DFT results

Task: estimate the DFT (PBEsol) result for Zr4Mo2BN [P-3m1, #164].
Answer: density of states within about 0.2 eV of the Fermi level 0.866 states/eV per atom

Task: estimate the DFT (PBEsol) result for CuIn5Te8 [C2, #5].
Answer: volume 33.3 Å³ per atom